Q: What does PBEsol give for the (11-20) surface of Ga2NAs [P3m1] (9.0 Å film)?
A: The surface energy γ is 0.10 J/m2.

Task: estimate the optB88-vdW result for the (001) surface of marcasite FeTe2 [Pnnm] (9.6 Å film) (remark: doubtful: it includes the strain energy of another functional's geometry).
Answer: surface energy γ 1.12 J/m2

Task: estimate the PBEsol result for the (100) surface of Sr2GaTaO6 [I4/m] (8.3 Å film).
Answer: surface energy γ 1.34 J/m2

Task: estimate the PBEsol result for the (110) surface of W4Mo3 intermetallic [I4/mmm] (4.4 Å thick film).
Answer: surface energy γ 3.25 J/m2